Simulation summary

FO2Ta [P42/mmc], (001) biaxial strain, ε = +3% | PBE | E(ε) − E(0) 35.81 meV/atom | mean in-plane stress σ∥ (positive = tensile) 11.89 GPa